Computed values

When Ag substituting for one Si atom at a depth of 4.6 Å in Si/Ti-terminated C54-TiSi2(131) (crystal axes a, b, c in order of increasing length) is calculated with r2SCAN+rVV10 on rescaled rev-vdW-DF2 geometries (remark: the same calculation in rev-vdW-DF2 missed its lab check on pure metals), the substitutional formation energy E_form (Ag supplied by solid silver, Si removed to solid silicon) is 2.42 eV.

We ran r2SCAN+rVV10 on rescaled rev-vdW-DF2 geometries on the TiSi(210) slab with one In atom substituted at the Ti site 0.4 Å below its Si/Ti-terminated surface (in the b < c < a setting) (remark: the same calculation in rev-vdW-DF2 missed its lab check on pure metals) and found that its E_subst for In replacing Ti, with μ(In) = E(InH3, gas) − (3/2)E(H2, gas) and μ(Ti) = E(solid Ti) per atom is -0.34 eV and its segregation energy relative to the equivalent site 5.1 Å below the surface (negative if this site is favored) is -2.50 eV.

When one As atom filling a single Zr vacancy 4.6 Å beneath the Si-terminated (021) facet of ZrSi2 (unit-cell axes c < a < b) is calculated with RPBE on rescaled rev-vdW-DF2 geometries (remark: the same calculation in rev-vdW-DF2 missed its lab check on pure metals; metastable, as a structure with a displaced host atom lies lower), the E_subst for As replacing Zr, with μ(As) = E(AsH3, gas) − (3/2)E(H2, gas) and μ(Zr) = E(solid Zr) per atom is 3.80 eV.

When Mg_Ni in FM Ni(111) (site depth 2.0 Å) is calculated with rev-vdW-DF2 (remark: this method missed its lab check on pure metals), the E_sub (Mg from Mg(s), Ni to FM Ni(s)) is -0.26 eV and the segregation energy relative to the equivalent site 4.0 Å below the surface (negative if this site is favored) is -0.14 eV.